A (001) slab of Mg4PdBi (~10 Å thick, indexed on the ordered crystal's axes, outermost Mg replaced by Zn) was studied in PBEsol, where its mean distance to the nearest neighbour equals 2.692 Å, its height between the outermost atoms equals 8.316 Å and its distance from a replaced site to the nearest atom of the rest of the film equals 2.621 Å.
The (010) face of YAsS (#62) (slab thickness = 7.5 Å) was studied in PBEsol, where its mean distance to the nearest neighbour equals 2.592 Å, its distance between the film's outermost nuclei equals 6.200 Å and its shortest distance between two atoms equals 2.549 Å.
Within r2SCAN+rVV10, a 2D slab of ordered PdSe0.5S1.5 (#7) (3 monolayers) is found to have a mean distance to the nearest neighbour of 2.222 Å, a height between the outermost atoms of 20.55 Å and a mean spacing of the layers of 7.627 Å.
The (110) surface of ZrRhAs (F-43m) (10.7 Å film) was studied in r²SCAN, where its mean distance to the nearest neighbour equals 2.560 Å, its distance between the film's outermost nuclei equals 8.671 Å and its shortest distance between two atoms equals 2.499 Å.
The (101) face of Ta5W4Cu (#123) (slab thickness = 12.6 Å) was studied in r²SCAN, where its mean distance to the nearest neighbour equals 2.695 Å, its distance between the film's outermost nuclei equals 11.60 Å and its shortest distance between two atoms equals 2.575 Å.
The (110) face of In6PSb5 (#12) (slab thickness = 7.9 Å) was studied in r²SCAN, where its mean distance to the nearest neighbour equals 2.785 Å, its distance between the film's outermost nuclei equals 8.333 Å and its shortest distance between two atoms equals 2.589 Å.
The (11-20) surface of YAgOSe (R-3m) (7.9 Å film) was studied in HSE06, where its mean distance to the nearest neighbour equals 2.349 Å, its distance between the film's outermost nuclei equals 7.280 Å and its shortest distance between two atoms equals 2.129 Å.
Within PBEsol, the (010) face of Sn5Se4 (#14) (slab thickness = 8.5 Å) is found to have a mean distance to the nearest neighbour of 2.681 Å, a distance between the film's outermost nuclei of 7.054 Å and a shortest distance between two atoms of 2.628 Å.
The (110) face of Mo3Cr (#123) (slab thickness = 6.5 Å) was studied in r²SCAN, where its mean distance to the nearest neighbour equals 2.567 Å, its distance between the film's outermost nuclei equals 4.322 Å and its shortest distance between two atoms equals 2.481 Å.
The (100) face of Sc5SiSe4 (#87) (slab thickness = 4.3 Å) was studied in r²SCAN, where its mean distance to the nearest neighbour equals 2.596 Å, its distance between the film's outermost nuclei equals 3.924 Å and its shortest distance between two atoms equals 2.532 Å.
Within r²SCAN, the (100) surface of ZnIn2SnSb4 (I-42m) (12.8 Å film) is found to have a mean distance to the nearest neighbour of 2.744 Å, a distance between the film's outermost nuclei of 13.11 Å and a shortest distance between two atoms of 2.666 Å.
The (110) face of FeAuSb4 (#10) (slab thickness = 12.5 Å) was studied in r²SCAN, where its mean distance to the nearest neighbour equals 2.512 Å, its distance between the film's outermost nuclei equals 10.28 Å and its shortest distance between two atoms equals 2.404 Å.